DFT results

chalcopyrite MgSnP2, neutral Sn vacancy, in the tin-rich limit by r2SCAN (remark: ends as P on Sn's site beside a vacancy of P) => change of net moment 0.0 μB
rhombohedral CoZrF6 [R-3], neutral F vacancy, F-rich by r2SCAN+U => change of net moment 1 μB
barium bismuth niobium oxide (BaBiNbO6) [#163], neutral O vacancy, in the oxygen-rich limit by r2SCAN => change of net moment 0.0 μB
CaMn(CO3)2 [#148], neutral O vacancy, in the oxygen-rich limit by r2SCAN+U => change of net moment 0.0 μB
manganese(II) metasilicate clinopyroxene, neutral Mn vacancy, 4e (0.25, 0.01, 0.48), Mn-rich environment by r2SCAN+U => change of net moment 3 μB
lithium iron fluoride (Li2FeF5) [#15], neutral F vacancy, 8f (0.08, 0.32, 0.45), under fluorine-rich growth conditions by r2SCAN+U => change of net moment 1 μB
magnesium cadmium zinc sulfide (Mg2CdZnS4) [#121], neutral Cd vacancy, in the cadmium-rich limit by r2SCAN => change of net moment 0.0 μB
Ag2BeSiTe4 [#82], neutral Si vacancy, in the silicon-rich limit by r2SCAN+rVV10 => change of net moment 0.0 μB
silver magnesium tin sulfide (Ag2MgSnS4) [#82], neutral Sn vacancy, in the tin-rich limit by r2SCAN => change of net moment 0.0 μB
strontium cobalt tungstate [#2], neutral Sr vacancy, in the strontium-rich limit by r2SCAN+U => change of net moment 2 μB
orthorhombic MgSiN2 [Pna21], neutral Si vacancy, Si-rich by r2SCAN => change of net moment 0.0 μB
magnesium nickel oxide (Mg3NiO4) [#221], neutral O vacancy, Wyckoff 3d, x = 0.5, y = 0, z = 0, oxygen-rich growth conditions by r2SCAN+U => change of net moment 0.0 μB
monoclinic double perovskite Sr2CrSbO6 [#12], neutral O vacancy, under O-rich conditions, 4i site with fractional coordinates 0.25, 0, 0.2 by r2SCAN+U => change of net moment 0.0 μB
NiO [Fm-3m], neutral Ni vacancy, Ni-rich by r2SCAN+U => change of net moment 0.0 μB
lutetium vanadium oxide (LuVO3) [#62], neutral O vacancy, under oxygen-rich conditions, 8d position at fractional coordinates 0.19, 0.56, 0.69 by r2SCAN+U => change of net moment 2 μB
Sr2MnO4 [I4/mmm], neutral Sr vacancy, Sr-rich by r2SCAN+U => change of net moment 2 μB